Q: What does r²SCAN give for SrSiF6·2H2O (C2/m)?
A: The net magnetic moment is 0.0 μB/atom.

Task: estimate the r²SCAN result for La2YCuO5 (P31m).
Answer: volume 17 Å³/atom

Task: estimate the r²SCAN result for LiY$_{4}$Co$_{3}$C$_{4}$ (Fmmm, orthorhombic).
Answer: volume 16 Å³/atom

Task: estimate the the RPA on formation and cohesion (on r2SCAN's orbitals) result for D03 Ta$_{3}$W.
Answer: formation energy by the RPA -0.05 eV per atom and cohesive energy by the RPA 8.21 eV per atom

Q: What does r2SCAN+rVV10 give for HfRu$_{2}$Se$_{6}$ (P3m1, trigonal)?
A: The formation energy is -0.7 eV/atom.

Task: estimate the r²SCAN result for the (110) surface of Rb2SnO3 (Cmcm).
Answer: ionization energy 3.2 eV

Q: What does HSE give for HoB$_{3}$O$_{6}$ (R$\bar{3}$, rhombohedral) (remark: 4f levels left out)?
A: The calculated band gap is 7.2 eV.

Q: What does r²SCAN give for LaCu2O4 (C2/c)?
A: The shear modulus is 52 GPa and the Young's modulus is 140 GPa.

Task: estimate the HSE result for pyrochlore Gd$_{2}$Ru$_{2}$O$_{7}$.
Answer: calculated least direct gap 1.77 eV

Task: estimate the r2SCAN+rVV10 result for LaAsS (Pnma, orthorhombic).
Answer: bulk modulus 79 GPa

Q: What does r²SCAN give for Li2Mn2GeO5 (Imm2)?
A: The largest atomic moment is 3.75 μB, the magnetisation is 0.00 T and the lead of parallel spins over the best other order is -240 meV per magnetic atom.

Task: estimate the r2SCAN+rVV10 result for TaCo3CuAs4 (P21/m).
Answer: volume 14 Å³/atom

Q: What does r²SCAN give for Cu8In6RhSnO16 (R-3m)?
A: The shear modulus is 39 GPa and the Young's modulus is 108 GPa.

Task: estimate the r²SCAN result for Ti$_{4}$Ta$_{3}$Mn (Im$\bar{3}$m, cubic).
Answer: volume 17 Å³/atom

Q: What does r²SCAN give for RbTlO$_{2}$ (Fdd2, orthorhombic)?
A: The net magnetic moment is 0.0 μB/atom.

Q: What does an optimally tuned hybrid (PBE-based) give for KCN (P1, triclinic)?
A: The calculated excess of the least direct gap over the band gap, by the optimally tuned hybrid is 0.01 eV, the tuned share of exact exchange at short range is 40.2 % and the spread of the Wannier function that it's tuned on is 4.45 Å².

Task: estimate the r²SCAN result for Ti$_{2}$TaCN$_{2}$ (Immm, orthorhombic).
Answer: volume 10 Å³/atom

Q: What does r²SCAN give for CaTa$_{2}$S$_{6}$ (P2$_{1}$/c, monoclinic) (treated as non-magnetic)?
A: The volume is 23 Å³/atom.

Task: estimate the r²SCAN result for SrCu$_{2}$RhN$_{3}$ (Cmc2$_{1}$, orthorhombic).
Answer: formation energy 0.2 eV/atom

Task: estimate the r2SCAN+rVV10 result for VAu5BeSb3 (Cm).
Answer: formation energy -0.1 eV/atom

Q: What does r2SCAN+rVV10 give for Bi2S5 (P63/mmc)?
A: The volume is 24 Å³/atom.

Q: What does r2SCAN+rVV10 give for CdZnSnBiSbTe (P3m1, trigonal)?
A: The bulk modulus is 43 GPa.

Q: What does r²SCAN give for Fe$_{5}$CoGa$_{2}$ (Pn$\bar{3}$m, cubic)?
A: The net magnetic moment is 1.8 μB/atom.

Task: estimate the r²SCAN result for MoIrAl$_{3}$ (P$\bar{3}$m1, trigonal).
Answer: formation energy -0.6 eV/atom